Calculated properties

According to HISS+SOC, the Ca4SnP (101) surface (space group P4/mmm) (t_film = 16.4 Å) has a calculated band gap of 0.0 eV.

According to optB88-vdW, ScCoPt2 (space group P4/mmm) has a calculated band gap of 0.0 eV.